SnGeSSe3 (space group P21/m) / rVV10 (remark: doubtful: it relaxed to a cell whose proportions differ from the given one's by over 8%; without LO-TO splitting) / top optical phonon: 281 cm⁻¹
MoZr5 (space group P4/mmm) / MACE-MPA-0 (machine-learned potential) (remark: without LO-TO splitting) / top optical phonon: 142 cm⁻¹
Co4Ni3 (space group P6_3/m) / PBEsol (remark: without LO-TO splitting) / top optical phonon: 305 cm⁻¹
Ge2La2Pd (space group C2/m) / PET-OMAD-S (machine-learned potential) (remark: without LO-TO splitting) / top optical phonon: 230 cm⁻¹
CaMnCl4 (space group P2/m) / rVV10 (remark: without LO-TO splitting) / top optical phonon: 278 cm⁻¹
Co5Mn (space group P4/mmm) / PBEsol (remark: doubtful; without LO-TO splitting) / top optical phonon: 271 cm⁻¹
MnRuNiAl (space group F-43m) / MACE-MPA-0 (machine-learned potential) (remark: without LO-TO splitting) / top optical phonon: 312 cm⁻¹
In4Pd5Zr (space group P4/mmm) / PBEsol (remark: without LO-TO splitting) / top optical phonon: 196 cm⁻¹
Sc3Zn4Si2 (space group P-62m) / PET-OMat-S (machine-learned potential) (remark: without LO-TO splitting) / top optical phonon: 317 cm⁻¹
Pd2AgSb (space group Fm-3m) / PBEsol (remark: without LO-TO splitting) / top optical phonon: 160 cm⁻¹
Hf2S2Se4Zr (space group C2/m) / MACE-MPA-0+D3(BJ) (machine-learned potential) (remark: without LO-TO splitting) / top optical phonon: 309 cm⁻¹
Al4CoCuRu2 (space group P4mm) / PBEsol (remark: without LO-TO splitting) / top optical phonon: 384 cm⁻¹
PtSc3Si2Zn3 (space group P-62m) / MACE-MPA-0 (machine-learned potential) (remark: without LO-TO splitting) / top optical phonon: 249 cm⁻¹
half-Heusler AsCdNa / LDA (remark: without LO-TO splitting) / top optical phonon: 217 cm⁻¹
ordered MgIn0.8Al0.2 (space group P4/mmm) / PET-OMat-S (machine-learned potential) (remark: without LO-TO splitting) / top optical phonon: 245 cm⁻¹
Cs2F6Fe (space group P-3m1) / PBEsol (remark: without LO-TO splitting) / top optical phonon: 540 cm⁻¹
Ru5GeSi4 (space group P4/mmm) / PET-OMAD-S (machine-learned potential) (remark: without LO-TO splitting) / top optical phonon: 454 cm⁻¹
Ca2Rh2Zn (space group C2/c) / MACE-MPA-0 (machine-learned potential) (remark: without LO-TO splitting) / top optical phonon: 206 cm⁻¹
AlInSe3 (space group R3m) / rVV10 (remark: without LO-TO splitting) / top optical phonon: 397 cm⁻¹
NbTa4Ti2 (space group P-1) / PET-MAD-S 1.6 (machine-learned potential) (remark: without LO-TO splitting) / top optical phonon: 214 cm⁻¹
Au5Ta (space group P-62m) / PBEsol (remark: without LO-TO splitting) / top optical phonon: 157 cm⁻¹
Ir4Sn6Zr (space group I-42m) / PET-OMAD-S (machine-learned potential) (remark: without LO-TO splitting) / top optical phonon: 265 cm⁻¹
CoNi4Pt4 (space group I4/mmm) / PBEsol (remark: without LO-TO splitting) / top optical phonon: 229 cm⁻¹
Cu2Ni3Ru2 (space group R-3m) / MACE-MPA-0 (machine-learned potential) (remark: without LO-TO splitting) / top optical phonon: 272 cm⁻¹
AlNi5Pt6 (space group C2/m) / EAM (force field) (remark: without LO-TO splitting) / top optical phonon: 311 cm⁻¹
Zr2Nb2CN3 (space group R3m) / PBEsol (remark: without LO-TO splitting) / top optical phonon: 629 cm⁻¹
IrPTe (space group Pmn2_1) / SOGGA (remark: without LO-TO splitting) / top optical phonon: 423 cm⁻¹
Co3Fe4Ni2Pt (space group P4mm) / EAM (force field) (remark: without LO-TO splitting) / top optical phonon: 288 cm⁻¹
S6Y5 (space group C2/m) / PBEsol (remark: without LO-TO splitting) / top optical phonon: 317 cm⁻¹
CCo4Fe2Ge2 (space group I4/mmm) / PET-OMat-S (machine-learned potential) (remark: without LO-TO splitting) / top optical phonon: 715 cm⁻¹
AgAl5 (space group P-3m1) / PBEsol (remark: without LO-TO splitting) / top optical phonon: 316 cm⁻¹
HfPd4In3 (space group I4/mmm) / PBEsol (remark: without LO-TO splitting) / top optical phonon: 167 cm⁻¹